Calculated properties

We ran r²SCAN+rVV10 on Ru(0001) bonded to GeO2(0001) (quartz structure) and found that its interface spacing is 1.84 Å.

We ran HSE06 hybrid DFT on F interstitial defect at the TiSi2 (C54)(111) / Si(001) interface (sheet concentration of 1.12×10¹⁴ atoms/cm²) (remark: another sort of site lies lower; an idealized interface; the same calculation in r2SCAN failed its lab check) and found that its electron injection barrier at the contact is 0.52 eV and its hole Schottky barrier height is 0.63 eV.

We ran r²SCAN+rVV10 with HSE06 band edges on orthorhombic Na2S5(110) with a cubic MgAl2O4(110) overlayer and found that its valence-band offset (MgAl2O4 minus Na2S5) is -1.99 eV and its conduction-band offset (MgAl2O4 minus Na2S5) is 2.50 eV.

When AlSi on top of a-HfSiO4 is calculated with r²SCAN with HSE06 band edges (remark: a learned potential made the glass; doubtful), the p-type SBH is 4.872 eV.

We ran r²SCAN+rVV10 with dielectric-dependent hybrid r²SCAN band edges on tetragonal ZnSnAs2(101) with a tetragonal CdGeAs2(101) overlayer, lattice match 2 (remark: not checked against measurements) and found that its valence-band offset (CdGeAs2 minus ZnSnAs2) is -0.05 eV and its conduction-band offset (CdGeAs2 minus ZnSnAs2) is -0.22 eV.

When cubic PtSn2(111) on top of tetragonal SnO(001) is calculated with r²SCAN+rVV10 (remark: this method failed a lab check: work of separation), the work per unit area to separate the interface into two free surfaces is 0.45 J m-2.

When Mo3S4 on 4H-SiC(000-1) is calculated with r2SCAN meta-GGA, the interfacial energy is 1.89 J m-2.

We ran r²SCAN+rVV10 with HSE06 band edges on cubic AlAs(100) with a B3 BeTe(100) overlayer, lattice match 2 (remark: this method missed its lab check) and found that its conduction-band offset (BeTe minus AlAs) is 1.08 eV.

When amorphous SiO2/largely crystalline HfO2 with an oxide layer of 50% Gd and 50% Ta is calculated with r²SCAN with HSE06's opening (remark: a learned potential made the glass; 4f levels left out), the calculated band gap of the slab is 4.801 eV.

We ran r²SCAN+rVV10 with HSE06 band edges on a hexagonal YSi2(10-10) contact to thortveitite-type Lu2Si2O7(110) (remark: this method failed a lab check: a barrier's change between two metals on one substrate) and found that its n-type SBH is 2.49 eV and its p-type SBH is 4.23 eV.

We ran r²SCAN+rVV10 on Mo(110) bonded to SrO(001) (rock salt type) (remark: this method failed a lab check: a work of adhesion's change between two substrates) and found that its reversible work per unit area to separate the interface into two free surfaces is 1.20 J m-2, its adhesion energy Wad (capped at twice the metal's surface energy) is 1.20 J m-2 and its equilibrium wetting angle θeq is 130 deg.

When Pb(111) bonded to CaMoO4(112) (scheelite type) is calculated with r²SCAN+rVV10 (remark: this method failed a lab check: a work of adhesion's change between two substrates), the reversible work per unit area to separate the interface into two free surfaces is 0.38 J m-2, the adhesion energy Wad (capped at twice the metal's surface energy) is 0.38 J m-2 and the equilibrium wetting angle θeq is 101 deg.